First-principles data

formula	symmetry	theory	result
betaII-lithium orthovanadate(230) surface	-	r2SCAN meta-GGA	surface energy γ 0.6 J m⁻²
CoMnTe2	P-4m2	HSE06 hybrid DFT	calculated E_gap 0.3 eV